Computed values

r2SCAN run on SiO2 on Si0.75Ge0.25(001) strained to Si, Si dangling bond (backed by two Si and one Ge, a centre of the Pb family) with Sb in place of the Si near the interface, 0.9 Å into the Si0.75Ge0.25 from interface 1 (remark: one site in one model; not checked against measurements) finished: passivation reaction energy (negative if exothermic) exchanging atoms with rhombohedral Sb and Si (Fermi level at mid-gap of Si0.75Ge0.25) = -0.91 eV
r2SCAN run on Si dangling bond (backed by two O and one Si) with Sb in place of the Si near the interface of SiO2 on Si(001) (model 2), within non-crystalline SiO2, 0.9 Å from interface no. 1 (remark: one site in one model; the defect moves or rebonds away from this site; not checked against measurements) finished: passivation reaction energy (negative if exothermic) exchanging atoms with rhombohedral Sb and Si (Fermi level at mid-gap of Si) = 2.15 eV